| crystal | space group | system | functional | average bond length from Cu to its 12 closest atoms [Å] |
|---|---|---|---|---|
| CuIrAl10 | Pmmm | 2 + 2 superlattice | r²SCAN | 2.658 |
| Cu₅Ni₅Ti₂ | Pmma, orthorhombic | 2 + 2 superlattice | r²SCAN | 2.563 |
| Zr3CuAuIn | Pmma | 2 + 2 superlattice | r²SCAN | 2.952 |
| CuInPd₃ | C2/c, monoclinic | - | r²SCAN | 2.783 |